r2SCAN with half a core hole predicts that an O atom (neighbours Ga at 1.87 Å (which has 4 O), Zn at 2.09 Å (4 O), In at 2.15 Å (5 O), In at 2.27 Å (6 O); 2.25 Å from the defect) at an O vacancy (charge +2; the missing O was bonded to 2 In, 1 Ga and 1 Zn; nearest metals In at 2.0 Å, Zn at 2.1 Å, Ga at 2.3 Å, In at 2.8 Å and In at 2.8 Å) in a-InGaZnO4 model prepared by cooling at 3 K/ps (broadening of 1 eV, energy axis shifted so the ZnO peak matches experiment) (remark: not checked against measurements; a learned potential made the glass; includes a lasting rearrangement of the glass) has an absolute height of the 1st of 2 peaks in the oxygen K-edge absorption spectrum of 1.01 Mb and an O K-edge XAS peak cross-section (peak 2 of 2) of 1.12 Mb.
r2SCAN with half a core hole gives an O atom (neighbours Ga at 1.93 Å (which has 4 O), Zn at 1.97 Å (4 O), In at 2.24 Å (5 O), In at 2.25 Å (4 O); 2.79 Å from the defect) at an O vacancy (charge 0; the missing O was bonded to 1 In and 2 Ga; nearest metals In at 1.1 Å, Ga at 1.5 Å, Ga at 3.2 Å, Ga at 3.3 Å and Ga at 3.4 Å) in amorphous mixed oxide of indium, gallium and zinc in the atomic proportions 1:4:1 (broadening of 1 eV, energy axis shifted so the ZnO peak matches experiment) (remark: not checked against measurements; a learned potential made the glass; includes a lasting rearrangement of the glass) an absolute height of the 1st of 3 peaks in the oxygen K-edge absorption spectrum of 1.03 Mb, an O K-edge XAS peak cross-section (peak 2 of 3) of 1.33 Mb and an O K-edge XAS peak height (absolute cross section, 3rd of 3 peaks) of 0.67 Mb.
r2SCAN with a full core hole gives an O atom (neighbours Ga at 1.85 Å (which has 4 O), Zn at 1.91 Å (4 O), Zn at 2.04 Å (4 O), Zn at 2.09 Å (4 O)) in amorphous GaZnO_x (Ga/Zn = 1/5) (pristine, quenched model 5, 1 eV broadening, energies calibrated against the measured ZnO peak) (remark: not checked against measurements; a learned potential made the glass) an absolute height of the 1st of 2 peaks in the oxygen K-edge absorption spectrum of 1.11 Mb and an O K-edge XAS peak cross-section (peak 2 of 2) of 1.09 Mb.